First-principles data

When Na2Ta3N4 in P-3m1 is calculated with r²SCAN+rVV10, the shear modulus G is 41 GPa and the Young modulus is 109 GPa.

We ran r²SCAN+U+rVV10 on rhombohedral NiSiF₆ in R3̄ and found that its shear modulus G is 49 GPa and its Young modulus is 113 GPa.

We ran r²SCAN on tetragonal Ca₂BiCl in I4₁/amd and found that its shear modulus G is 15 GPa and its Young modulus is 38 GPa.

We ran r²SCAN+rVV10 on monoclinic La₂SbN in C2/c and found that its shear modulus G is 17 GPa and its Young modulus is 45 GPa.